Crystal  Symmetry  System  Method  Remark  Result  expt.
Sc5SbTe5  C2/m  (20-1) surface  r2SCAN+rVV10  -  surface energy σ 0.60 J/m^2  -
Ba2Ti3Nb4O18  No. 14  -  GW (G₀W₀@r2SCAN)  -  theoretical energy gap 4.57 eV  -
La3ZrO(110)  No. 221  -  r2SCAN+rVV10  perhaps lowered by a distortion  surface energy σ 1.21 J/m^2  -
Zr13Zn2  P-1  (010) surface  r²SCAN  -  vacuum work function 3.44 eV  -
Sc3AgGa2  P-3m1  (01-13) surface  r²SCAN  -  vacuum work function 3.83 eV  -
ZnAlAsS  No. 31  -  r²SCAN  -  atomic volume 21.2 Å3/atom  -
ilmenite-type ZnSnO3  R-3  -  r²SCAN  -  density 6.76 g/cc; ΔE vs. competing phases 55 meV/atom; E_coh 4.37 eV per atom  -
ordered Cd0.8Zn0.2Se  No. 160  -  r2SCAN+rVV10  -  degree of flatness of the equilibrium particle shape 1; weighted surface energy of the Wulff shape 0.46 J/m^2; sphericity of the equilibrium crystal shape 0.90  -
nickel sulfate (NiSO4)  No. 63  -  r²SCAN  -  ΔHf -1.41 eV per atom  formation enthalpy = -872.9 kJ/mol (298.15 K)
potassium orthonitrate (K3NO4)  No. 62  -  HSE06  -  theoretical energy gap 5.41 eV  -
VMo  No. 65  -  r²SCAN  -  ΔHf -0.10 eV per atom  -
InGa2AlO6  No. 2  -  r2SCAN+rVV10  -  magnetic moment per atom 0.00 Bohr magnetons per atom  -
Hf2ZrSi2  No. 127  -  r²SCAN  -  compression modulus 144 GPa  -
Ir2ZnAl  P4/mmm  -  r²SCAN  -  mean E_vac for a set of vacancies 2.07 eV  -
Dy2HfO5  Cmcm  -  r²SCAN  -  density 7.83 g/cc; ΔE vs. competing phases 52 meV/atom  -
Ba8Ca7La8Bi8ZnO48  C2/m  -  r2SCANh  -  atomic volume 15.2 Å3/atom  -